[r²SCAN] (11-20)-oriented CaYTeSe surface in R3m, 6.3 Å film: average nearest-neighbour interatomic distance = 2.898 Å, separation of the film's two opposite outermost atomic planes = 4.654 Å, smallest interatomic separation = 2.799 Å
[HISS] (10-10)-oriented Cr2Al surface in P-3m1, 3.5 Å film: calculated electronic band gap = 0.0 eV
[r²SCAN] WAs2 in C2/m, Nb substituting for W, 1 in 12: average DOS within approximately ±0.4 eV of the Fermi level = 0.391 states/eV per atom
[HSE] Ti4BN2 in Cmcm, neutral N-site vacancy, 42-atom cell, from the pure elements (remark: doubtful: it includes the strain energy of another functional's geometry): formation energy E_f = 4.3 eV
[GGA-PBEsol] K2PbSeTe in P21/m, neutral Te-on-Se antisite, 40-atom cell, from the pure elements: formation energy E_f = 0.5 eV
[HSEsol+SOC] Sr2TeBr2 in R-3m, two-dimensional crystal, 1 layer: ionisation energy = 6.2 eV
[MS2] Pb5SnS4Se2 in P-3m1: calculated electronic band gap = 0.3 eV
[GGA-PBEsol] (010)-oriented TiWO5 surface in Cm, 9.4 Å film: CBM depth below vacuum = 5.5 eV
[GGA-PBEsol] ZrNi5Al4 in P4/mmm: average DOS within approximately ±0.4 eV of the Fermi level = 0.568 states/eV per atom
[HSE] Sr2TiPtO6 in I4/m: formation energy from the elements = -2.4 eV/atom
[r²SCAN] TiSn2PtS8 in P2/m, neutral S-on-Sn antisite (site 1 of 2), 24-atom cell, from the pure elements (remark: doubtful: it includes the strain energy of another functional's geometry): formation energy E_f = 3.3 eV
[r²SCAN] thortveitite-type In2Si2O7, Pd substituting for In, 1 in 6: substitution energy E_sub = 4.8 eV
[GGA-PBEsol] (100)-oriented Al5P2Sb3 surface in I-4m2, 8.3 Å film: surface energy γ = 0.7 J/m²
[r²SCAN+D3(BJ)] Cu2ZnGeTe4 in I-42m, V substituting for Zn, 1 in 5 (remark: doubtful: the moment doesn't fit the electron count, so bands are partly filled on this k-mesh): cell spin magnetic moment = 2.25 μ_B, maximum local spin moment = 2.321 μ_B
[HSE] (0001)-oriented Ni3Ti-type TiPt3 surface, 4.5 Å film: average DOS within approximately ±0.2 eV of the Fermi level = 0.772 states/eV per atom
[r²SCAN] TlSe-type InGaSe2: average DOS within approximately ±0.4 eV of the Fermi level = 0.121 states/eV per atom